DFT results

crystal; case; functional; remark; result
a-Ga-Zn-O (cation ratio Ga:Zn = 1:5); "O atom (bonded to 4 Zn; 3.72 Å from the defect) at interstitial H (charge +1; as a hydroxyl; nearest metals Zn at 2.4 Å, Ga at 2.5 Å, Zn at 2.6 Å, Zn at 2.6 Å and Zn at 2.8 Å)"; LAK on r²SCAN geometries; "such values missed their lab check; a learned potential made the glass; includes a lasting rearrangement of the glass; the sign means little, as η is near 1"; C_Q (e²qQ/h) of ¹⁷O -2.96 MHz
H-passivated Si(100)-2×1 surface made up of H–Si–Si–H dimers; "band of the rock of CH2 bonded to C and N (mixed with the rock of CH3 bonded to C; 6 modes per cell) at the reacting site after the step Si-H* + Hf(NEt2)4 → Si-Hf(NEt2)3* + HNEt2, 1.2 nm² cell"; rev-vdW-DF2; the product may have lower forms; intensity-weighted ⟨ν̃_harm⟩ 770 cm-1
amorphous In-Ga-Zn oxide (In:Ga:Zn = 1:2:1); "O atom (neighbours Zn at 1.99 Å (which has 4 O), Zn at 2.02 Å (5 O), In at 2.09 Å (5 O), In at 2.11 Å (6 O); 2.61 Å from the defect) at an O vacancy holding one H (charge +1; as H on metal; the missing O was bonded to 1 In and 2 Ga; nearest metals Ga at 1.6 Å, Ga at 2.8 Å, In at 2.8 Å, In at 2.9 Å and Zn at 3.2 Å)"; r2SCAN; "not checked against measurements; a learned potential made the glass; without the cell's charged background, about 0.2 eV higher per unit of positive charge; with the core hole its sign may differ"; "O 1s binding energy shift in the initial-state approximation, relative to the O mean in the pristine film -0.23 eV; initial-state O 1s core-level binding energy shift relative to the same atom in the defect-free structure 0.22 eV"
a-In-Ga-O (cation ratio In:Ga = 3:1); O atom (bonded to 4 In at 2.15 to 2.29 Å), defect-free, quenched sample 6; r²SCAN with semicore states; "such values missed their lab check; a learned potential made the glass"; C_Q (e²qQ/h) of ¹⁷O 2.42 MHz